{"compound": "orthorhombic intermetallic RbKAgBi", "space_group": "No. 38", "method": "r²SCAN shifted to the HSE06 gap+SOC", "long-wavelength limit of the optical refractive index n∞": 2.86, "high-frequency dielectric constant ε∞": 8.17, "index of refraction at 589 nm": 3.75, "long-wavelength birefringence": 0.588, "refractive-index anisotropy at 589 nm": 1.560, "direct absorption onset at α = 1 μm⁻¹ [eV]": 1.44}
{"compound": "monoclinic francium mercury fluoride FrHg3F7", "space_group": "No. 12", "method": "r²SCAN shifted to the HSE06 gap", "long-wavelength limit of the optical refractive index n∞": 1.75, "high-frequency dielectric constant ε∞": 3.05, "index of refraction at 589 nm": 1.78, "long-wavelength birefringence": 0.031, "refractive-index anisotropy at 589 nm": 0.039, "Abbe coefficient": 26}
{"compound": "monoclinic tantalum molybdenum sulfide TaMoS4", "space_group": "No. 6", "method": "r²SCAN+rVV10 shifted to the HSE06 gap", "long-wavelength limit of the optical refractive index n∞": 4.93, "high-frequency dielectric constant ε∞": 24.3, "index of refraction at 589 nm": 2.99, "long-wavelength birefringence": 2.093, "refractive-index anisotropy at 589 nm": 0.856, "direct absorption onset at α = 1 μm⁻¹ [eV]": 0.74}
{"compound": "YInTe3", "space_group": "Ama2", "method": "r²SCAN shifted to the HSE06 gap+SOC", "long-wavelength limit of the optical refractive index n∞": 2.80, "high-frequency dielectric constant ε∞": 7.86, "index of refraction at 589 nm": 3.36, "long-wavelength birefringence": 0.226, "refractive-index anisotropy at 589 nm": 0.490, "direct absorption onset at α = 1 μm⁻¹ [eV]": 1.65}
{"compound": "stringhamite (CaCuSiO4·H2O)", "experiment": "refractive index 1.717 (stringhamite, at 589 nm, middle principal value)", "method": "r²SCAN shifted to the HSE06 gap", "long-wavelength limit of the optical refractive index n∞": 1.69, "high-frequency dielectric constant ε∞": 2.87, "index of refraction at 589 nm": 1.72, "long-wavelength birefringence": 0.023, "refractive-index anisotropy at 589 nm": 0.031, "Abbe coefficient": 37}
{"compound": "monoclinic sodium lanthanum samarium sulfide Na2LaSmS4", "space_group": "No. 10", "method": "r²SCAN shifted to the HSE06 gap", "long-wavelength limit of the optical refractive index n∞": 2.22, "high-frequency dielectric constant ε∞": 4.95, "index of refraction at 589 nm": 2.34, "long-wavelength birefringence": 0.122, "refractive-index anisotropy at 589 nm": 0.149, "Abbe coefficient": 14}
{"compound": "triclinic C26H24N6O4", "space_group": "No. 2", "method": "r²SCAN+rVV10 shifted to the HSE06 gap", "long-wavelength limit of the optical refractive index n∞": 1.88, "high-frequency dielectric constant ε∞": 3.54, "index of refraction at 589 nm": 1.99, "long-wavelength birefringence": 0.650, "refractive-index anisotropy at 589 nm": 0.856, "direct absorption onset at α = 1 μm⁻¹ [eV]": 3.10}
{"compound": "monoclinic NaBaSbS3", "space_group": "No. 14", "method": "r²SCAN+rVV10 shifted to the HSE06 gap", "long-wavelength limit of the optical refractive index n∞": 2.34, "high-frequency dielectric constant ε∞": 5.49, "index of refraction at 589 nm": 2.52, "long-wavelength birefringence": 0.168, "refractive-index anisotropy at 589 nm": 0.234, "direct absorption onset at α = 1 μm⁻¹ [eV]": 2.76}
{"compound": "C19H12BrN", "space_group": "P-1", "method": "r²SCAN+rVV10 shifted to the HSE06 gap", "long-wavelength limit of the optical refractive index n∞": 1.98, "high-frequency dielectric constant ε∞": 3.92, "index of refraction at 589 nm": 2.09, "long-wavelength birefringence": 0.516, "refractive-index anisotropy at 589 nm": 0.653, "Abbe coefficient": 10}
{"compound": "LiYbF4", "space_group": "I41/a", "method": "r²SCAN shifted to the HSE06 gap", "long-wavelength limit of the optical refractive index n∞": 1.44, "high-frequency dielectric constant ε∞": 2.07, "index of refraction at 589 nm": 1.44, "long-wavelength birefringence": 0.011, "refractive-index anisotropy at 589 nm": 0.012, "Abbe coefficient": 160}
{"compound": "monoclinic Li2Hg(HF2)F4", "space_group": "No. 12", "method": "r²SCAN shifted to the HSE06 gap", "long-wavelength limit of the optical refractive index n∞": 1.84, "high-frequency dielectric constant ε∞": 3.40, "index of refraction at 589 nm": 2.54, "long-wavelength birefringence": 0.614, "refractive-index anisotropy at 589 nm": 1.621, "direct absorption onset at α = 1 μm⁻¹ [eV]": 2.31}
{"compound": "monoclinic lutetium titanium oxide Lu2Ti2O7", "space_group": "No. 4", "method": "r²SCAN shifted to the HSE06 gap", "long-wavelength limit of the optical refractive index n∞": 2.17, "high-frequency dielectric constant ε∞": 4.70, "index of refraction at 589 nm": 2.22, "long-wavelength birefringence": 0.063, "refractive-index anisotropy at 589 nm": 0.068, "Abbe coefficient": 29}
{"compound": "Li4IrO5", "space_group": "P-1", "method": "r²SCAN shifted to the HSE06 gap", "long-wavelength limit of the optical refractive index n∞": 2.43, "high-frequency dielectric constant ε∞": 5.92, "index of refraction at 589 nm": 3.00, "long-wavelength birefringence": 0.204, "refractive-index anisotropy at 589 nm": 0.517, "direct absorption onset at α = 1 μm⁻¹ [eV]": 2.18}
{"compound": "Ag2ZrTeO6", "space_group": "R-3", "method": "r²SCAN shifted to the HSE06 gap", "long-wavelength limit of the optical refractive index n∞": 2.10, "high-frequency dielectric constant ε∞": 4.39, "index of refraction at 589 nm": 2.15, "long-wavelength birefringence": 0.023, "refractive-index anisotropy at 589 nm": 0.026, "Abbe coefficient": 31}
{"compound": "monoclinic rubidium strontium ruthenium oxide Rb3Sr2RuO6", "space_group": "No. 12", "method": "r²SCAN shifted to the HSE06 gap", "long-wavelength limit of the optical refractive index n∞": 1.98, "high-frequency dielectric constant ε∞": 3.94, "index of refraction at 589 nm": 2.07, "long-wavelength birefringence": 0.040, "refractive-index anisotropy at 589 nm": 0.048, "Abbe coefficient": 13}
{"compound": "triclinic Sr10Mg2Fe3Mo5O30", "space_group": "No. 2", "method": "r²SCAN+U shifted to the HSE06 gap", "long-wavelength limit of the optical refractive index n∞": 2.39, "high-frequency dielectric constant ε∞": 5.73, "index of refraction at 589 nm": 2.25, "long-wavelength birefringence": 0.100, "refractive-index anisotropy at 589 nm": 0.218, "direct absorption onset at α = 1 μm⁻¹ [eV]": 1.09}
{"compound": "monoclinic sodium calcium iridium chloride Na2CaIrCl8", "space_group": "No. 10", "method": "r²SCAN+rVV10 shifted to the HSE06 gap", "long-wavelength limit of the optical refractive index n∞": 1.98, "high-frequency dielectric constant ε∞": 3.91, "index of refraction at 589 nm": 1.49, "long-wavelength birefringence": 0.172, "refractive-index anisotropy at 589 nm": 0.893, "direct absorption onset at α = 1 μm⁻¹ [eV]": 1.58}
{"compound": "LiBa5GaN3F5", "space_group": "Pnma", "method": "r²SCAN shifted to the HSE06 gap", "long-wavelength limit of the optical refractive index n∞": 2.08, "high-frequency dielectric constant ε∞": 4.34, "index of refraction at 589 nm": 2.25, "long-wavelength birefringence": 0.161, "refractive-index anisotropy at 589 nm": 0.281, "direct absorption onset at α = 1 μm⁻¹ [eV]": 2.54}
{"compound": "tetragonal potassium silver chloride KAg3Cl4", "space_group": "No. 121", "method": "r²SCAN+rVV10 shifted to the HSE06 gap", "long-wavelength limit of the optical refractive index n∞": 1.92, "high-frequency dielectric constant ε∞": 3.70, "index of refraction at 589 nm": 1.98, "long-wavelength birefringence": 0.146, "refractive-index anisotropy at 589 nm": 0.167, "direct absorption onset at α = 1 μm⁻¹ [eV]": 3.31}
{"compound": "MgZnMn2O6", "space_group": "R3", "method": "r²SCAN+U shifted to the HSE06 gap", "long-wavelength limit of the optical refractive index n∞": 2.32, "high-frequency dielectric constant ε∞": 5.40, "index of refraction at 589 nm": 2.44, "long-wavelength birefringence": 0.095, "refractive-index anisotropy at 589 nm": 0.111, "Abbe coefficient": 15}
{"compound": "orthorhombic calcium zinc bismuth antimonide Ca2ZnBiSb", "space_group": "No. 59", "method": "r²SCAN shifted to the HSE06 gap+SOC", "long-wavelength limit of the optical refractive index n∞": 4.05, "high-frequency dielectric constant ε∞": 16.4, "index of refraction at 589 nm": 4.30, "long-wavelength birefringence": 1.029, "refractive-index anisotropy at 589 nm": 0.451, "direct absorption onset at α = 1 μm⁻¹ [eV]": 0.37}
{"compound": "monoclinic tin tungsten fluoride SnWF5", "space_group": "No. 15", "method": "r²SCAN+U shifted to the HSE06 gap", "long-wavelength limit of the optical refractive index n∞": 1.79, "high-frequency dielectric constant ε∞": 3.19, "index of refraction at 589 nm": 1.84, "long-wavelength birefringence": 0.063, "refractive-index anisotropy at 589 nm": 0.078, "Abbe coefficient": 20}
{"compound": "triclinic CoTi3V2(PO4)6", "space_group": "No. 1", "method": "r²SCAN+U shifted to the HSE06 gap", "long-wavelength limit of the optical refractive index n∞": 1.91, "high-frequency dielectric constant ε∞": 3.63, "index of refraction at 589 nm": 1.75, "long-wavelength birefringence": 0.163, "refractive-index anisotropy at 589 nm": 0.521, "direct absorption onset at α = 1 μm⁻¹ [eV]": 1.87}
{"compound": "monoclinic cesium lanthanum bismuth sulfide Cs2LaBiS4", "space_group": "No. 10", "method": "r²SCAN+rVV10 shifted to the HSE06 gap", "long-wavelength limit of the optical refractive index n∞": 2.42, "high-frequency dielectric constant ε∞": 5.87, "index of refraction at 589 nm": 2.61, "long-wavelength birefringence": 0.157, "refractive-index anisotropy at 589 nm": 0.223, "Abbe coefficient": 9.6}